| Formula | Symmetry | Case | Functional | Result |
|---|---|---|---|---|
| Ta2WMoP4 | P3m1 | - | SCAN | electronic density of states near the Fermi level (within about 0.2 eV) 0.412 states/eV per atom |
| LaYRhPd | Amm2 | on the lattice of LaYRhNi | HSE | electronic density of states near the Fermi level (within about 0.2 eV) 0.523 states/eV per atom; average vF 5.037 10⁵ m/s |
| V2Pt3Zn | P4/mmm | - | r2SCAN+SOC | electronic density of states near the Fermi level (within about 0.2 eV) 0.570 states/eV per atom |
| nickel germanide (Ni₂Ge) | Pmmn | - | r²SCAN | electronic density of states near the Fermi level (within about 0.2 eV) 0.380 states/eV per atom; free-carrier plasma energy averaged over all directions 4.158 eV; direction-averaged ρλ 14.15 10⁻¹⁶ Ω m² |